{"formula": "Ru2MoTaSi2", "sg": "Pmm2, orthorhombic", "case": "(2+2) SL", "xc": "DFT-HSE06", "computed band gap [eV]": 0.00}
{"formula": "Ga2TeSSe", "sg": "Cc", "xc": "DFT-r2SCAN", "computed band gap [eV]": 2.02}
{"formula": "Zn2C3", "sg": "C2/m, monoclinic", "xc": "revTPSS", "computed band gap [eV]": 0.45}
{"formula": "cubic Laves phase Os2La", "xc": "HISS", "computed band gap [eV]": 0.00, "experimental value": "band gap = 0 eV (C15, a metal, no gap)"}
{"formula": "GaAlAg2Pd4", "sg": "Pmmm, orthorhombic", "case": "(1+1) SL", "xc": "SG4", "computed band gap [eV]": 0.00}
{"formula": "Pd2Li", "sg": "Fd-3m, cubic", "xc": "PBEsol+DMFT", "computed band gap [eV]": 0.00}
{"formula": "L10 NiCo", "case": "(1+1) SL", "xc": "PBEsol+SOC", "computed band gap [eV]": 0.00}
{"formula": "CdZnCa2P2", "sg": "P2/m, monoclinic", "case": "(2+2) SL", "xc": "HSE12", "computed band gap [eV]": 1.58}
{"formula": "GaAlIn2Zr2Ta2", "sg": "P4mm, tetragonal", "case": "(3+3) SL", "xc": "DFT-HSE06", "computed band gap [eV]": 0.00}
{"formula": "V6TiHf", "sg": "P4mm, tetragonal", "case": "(1+1) SL", "xc": "HISS", "remark": "doubtful: it relaxed to a cell whose proportions differ from the given one's by over 8%", "computed band gap [eV]": 0.00}
{"formula": "ZnSiSbAs", "sg": "I212121", "case": "1 + 1 superlattice", "xc": "DFT-HSE06", "computed band gap [eV]": 1.07}
{"formula": "Cd2HgSe2Te", "sg": "Imm2", "xc": "TPSSh", "computed band gap [eV]": 0.62}
{"formula": "Ni2YSi2", "sg": "P4/nmm, tetragonal", "xc": "DFT-HSE06", "computed band gap [eV]": 0.00}
{"formula": "VZn2Se2S2", "sg": "C2, monoclinic", "case": "(1+1) SL", "xc": "DFT-r2SCAN", "computed band gap [eV]": 0.00}
{"formula": "CdAs2", "sg": "I4122", "xc": "OFR2", "computed band gap [eV]": 0.47, "experimental value": "band gap = 1.0 eV (tetragonal)"}
{"formula": "Ni2Pt2CoFe", "sg": "P-6m2, hexagonal", "case": "(2+2) SL", "xc": "DFT-r2SCAN", "computed band gap [eV]": 0.00}
{"formula": "ScLuSe4", "sg": "P4mm, tetragonal", "case": "(1+1) SL", "xc": "DFT-HSE06", "computed band gap [eV]": 0.00}
{"formula": "Sc3InSe3S3", "sg": "R3", "case": "1 + 1 superlattice", "xc": "DFT-PBEsol", "computed band gap [eV]": 1.00}
{"formula": "AuPdLi", "sg": "Imma, orthorhombic", "case": "(1+1) SL", "xc": "PBEsol+DMFT", "computed band gap [eV]": 0.00}
{"formula": "RhZnTi4", "sg": "P4/nmm, tetragonal", "case": "(2+2) SL", "xc": "v2-sregTM", "computed band gap [eV]": 0.00}
{"formula": "Pd2AlCd", "sg": "Fm-3m, cubic", "xc": "DFT-PBEsol", "computed band gap [eV]": 0.00}
{"formula": "Cu2Sc3", "sg": "P-3m1, trigonal", "xc": "DFT-HSE06", "computed band gap [eV]": 0.00}
{"formula": "NiMn3", "sg": "P-6m2, hexagonal", "xc": "PBEsol+DMFT", "computed band gap [eV]": 0.00}
{"formula": "wolframite-type VInO4", "sg": "P2/c, monoclinic", "xc": "DFT-HSE06", "computed band gap [eV]": 3.11}